First-principles data

crystal; symmetry; system; functional; remark; result
ordered AlTe0.5Se0.5; C2, monoclinic; -; rMS-RPBEl; -; formation energy -0.24 eV per atom
GaClBr2; P1, triclinic; -; SOGGA11; doubtful: it includes the strain energy of another functional's geometry; formation energy -0.65 eV per atom
ordered Ge0.5Si0.5O2; Cmmm, orthorhombic; under biaxial strain of +2% in the (001) plane; HSE06+BSE; -; refractive index at 589 nm with excitons 1.966
AlInMgTe4; I-4, tetragonal; -; r2SCAN; -; "density 4.607 g/cm³; mean distance to the nearest neighbour 2.685 Å; lattice constant a 6.368 Å; lattice constant c 12.03 Å; mean distance from the Mg site to its 4 nearest neighbours 2.810 Å"